HSE gives Rb2MgHF3 (Immm) a calculated minimum direct energy gap of 6.75 eV and a calculated electronic band gap E_g with SOC included of 6.04 eV.

r²SCAN predicts that monoclinic InAgCu3 (C2/m) has a real permittivity ε′ at 633 nm of -18 and an imaginary part of the dielectric constant at a wavelength of 633 nm of 13.

r²SCAN predicts that monoclinic PtNi6Cr2 (C2/m) has a D(E_F) with spin-orbit interaction of 1.13 per eV per atom and a cohesive energy E_c including the spin-orbit interaction of 4.42 eV per atom.

HSE predicts that monoclinic Pb2Nb2O15Se4 (C2/c) has a calculated minimum direct energy gap of 3.88 eV, a calculated electronic band gap E_g with SOC included of 3.82 eV and a calculated direct gap E_g,dir with spin-orbit coupling included of 3.85 eV. Experiment gives Pb2Nb2O15Se4 (monoclinic) a band gap of 3.15 eV.